Calculated properties

## Cd4Se3S [Pmn21], F on S's site
HSE results
(1+/0) charge transition level above the VBM: 1.70 eV
donor ionization energy (1+/0): 0.02 eV

## FeYSr$_3$O$_6$ [R-3c, no. 167], (11-20) face, terminated by 2 Sr over 2 O, from the bulk band edges
r²SCAN+U results
ionization potential: 3.5 eV